At the LDA level, CuPbBi2 in P4/mmm, #123 shows a formation energy of 0.20 eV/atom.
At the WC level, Nb3VO8 in C2/m, #12 shows a formation energy of -2.74 eV/atom.
At the PBE level, CoPdNi2Ge4 in Pm, #6 (remark: doubtful: it includes the strain energy of another functional's geometry) shows a formation energy of -0.23 eV/atom.
According to MACE-MPA-0+D3(BJ) (machine-learned potential), ScInN2 in Imma has a formation energy of -0.97 eV/atom.
At the PBE+D3 level, ordered AlP0.5As0.5 in R3m, #160 shows a formation energy of -0.55 eV/atom.
According to optB88-vdW, TiNbAl6 in Cmmm, #65 has a formation energy of -0.41 eV/atom.
At the PBEsol level, CdZnSe2 in Cm shows a formation energy of -0.58 eV/atom.
According to PBE+U, EuHfSSe2 in Pnma, #62 has a formation energy of -1.95 eV/atom.
According to PBEsol, In3Ga2P2As3 in R3m, #160 has a formation energy of -0.23 eV/atom.
At the r²SCAN level, KScSn2O6 in Amm2, #38 shows a formation energy of -2.20 eV/atom.
According to LDA, rock-salt CaO in Fm-3m has a formation energy of -3.37 eV/atom. Measurements on CaO (Fm-3m) find a formation enthalpy of -635.1 kJ/mol, or -3.291 eV/atom (cubic, 298 K).
According to SCAN, TiVGe4 in F222, #22 (remark: doubtful: it includes the strain energy of another functional's geometry) has a formation energy of -0.32 eV/atom.